Calculated properties

At the PBE level, a neutral Ga vacancy (site 3 of 3) in GaAlP2 (Pm) (24-atom cell) (remark: doubtful: the moment doesn't fit the electron count, so bands are partly filled on this k-mesh) shows a net spin moment of the cell of 0.628 μB and a largest spin moment on one atom of 0.342 μB.
According to LDA, an As dopant on a S site in orthorhombic iron disulfide (1 in 16) (remark: doubtful: the moment doesn't fit the electron count, so bands are partly filled on this k-mesh) has a net spin moment of the cell of 0.567 μB and a largest spin moment on one atom of 0.116 μB.
According to r2SCAN, a neutral missing O atom (next to 1 Mn) in Ruddlesden-Popper Sr$_2$MnO$_4$ (28-atom cell) (remark: doubtful: the moment doesn't fit the electron count, so bands are partly filled on this k-mesh) has a net spin moment of the cell of 0.666 μB and a largest spin moment on one atom of 3.522 μB.
At the HSE03 level, a P dopant on a S site (site 1 of 2) in 4H-zinc sulfide (P6$_3$mc) (1 in 16) (remark: doubtful) shows a net spin moment of the cell of 0.000 μB and a largest spin moment on one atom of 0.000 μB.